Computed values

When triclinic cesium cadmium iron chloride (CsCdFe2Cl8) (space group P-1) is calculated with HSE06, the maximum absolute local magnetic moment on Fe (atomic-sphere integration) is 3.92 μ_B and the maximum absolute local magnetic moment on Cl (atomic-sphere integration) is 0.17 μ_B. We ran r2SCAN on orthorhombic Zr-Rh-Cu compound Zr4RhCu (space group Cmmm) and found that its mean Bader charge on rhodium atoms is -1.91 e and its mean Bader charge on copper atoms is -1.07 e. We ran HSE06 on lammerite (copper arsenate) (space group P21/c) and found that its calculated E_g^dir is 3.87 eV. We ran r2SCAN on hexagonal Zr-W-Ir compound ZrWIr6 (space group P-6m2) and found that its per-atom electron population of the occupied Zr(4d) states is 3.1, its DOS-weighted average of E − E_F over occupied Zr 4d states is -3.36 eV, its per-atom electron population of the occupied W(5d) states is 4.8, its DOS-weighted average of E − E_F over occupied W 5d states is -3.58 eV, its per-atom electron population of the occupied Ir(5d) states is 7.8 and its DOS-weighted average of E − E_F over occupied Ir 5d states is -3.59 eV. We ran r2SCAN on monoclinic potassium silver copper fluoride (K2AgCu3F12) (space group Cm) and found that its per-atom electron population of the occupied K(3p) states is 6.0, its DOS-weighted average of E − E_F over occupied K 3p states is -11.78 eV, its per-atom electron population of the occupied Ag(4d) states is 9.3, its DOS-weighted average of E − E_F over occupied Ag 4d states is -3.20 eV, its per-atom electron population of the occupied Cu(3d) states is 8.8 and its DOS-weighted average of E − E_F over occupied Cu 3d states is -3.94 eV. When BiScSe2 (space group R-3m) is calculated with r2SCAN+rVV10, the calculated band gap with SOC is 0.00 eV. We ran r2SCAN+rVV10 on monoclinic Sn3Te2Cl2 (space group C2/m) and found that its hole density-of-states effective mass is 0.70 mₑ, its effective valence band density of states (300 K) is 1.5e+19 per cm³ and its splitting of the top two valence bands is 0.94 eV. We ran r2SCAN on orthorhombic Sr-Mg-In compound Sr2Mg3In4 (space group Cmce) and found that its per-atom electron population of the occupied In(5s) states is 1.5, its DOS-weighted average of E − E_F over occupied In 5s states is -5.37 eV, its per-atom electron population of the occupied In(5p) states is 2.9 and its DOS-weighted average of E − E_F over occupied In 5p states is -2.07 eV.